r²SCAN run on W2YNaO8 in I-4 finished: cell volume per atom = 12.6 Å³ per atom
r²SCAN run on ordered CoSn0.5Ge0.5S3 in P42cm finished: magnetic moment per atom = 0.00 μ_B/atom
r²SCAN run on Lu3O4F in C2/c finished: heat of formation = -3.78 eV/atom
r2SCAN+U run on FeCo2Sb3O12 in P21/c finished: spin polarisation of the current along its most favourable direction = 0.0 %, maximum altermagnetic spin splitting = 0.00 eV, mean altermagnetic band splitting = 0.000 eV, energy by which the lowest altermagnetic ordering is favored over its best non-AM competitor = -1.3 meV per magnetic atom
r2SCAN+rVV10 run on U2Sc7S10 in Pm finished: calculated energy gap = 0.00 eV
r²SCAN run on AlFeO3 in Pna21 finished: density = 4.42 g/cm^3, energy above the lowest-energy combination of other phases = 27 meV/atom, E_coh = 5.83 eV/atom
HSE06 run on ordered Rb0.75Na0.25Au in I-4m2 finished: calculated energy gap = 0.52 eV
HSE06+D3 run on Cd3Sr2I10 in P-3m1 finished: heat of formation = -1.14 eV/atom